Hf6MnAs2 (space group P-62m) was studied in mBEEF, where its electronic DOS in a window of about ±0.2 eV centered on the Fermi energy equals 0.718 states/eV per atom, its spin polarization near the Fermi level equals -3.11 % and its max. atomic spin moment m_s equals 2.215 μB.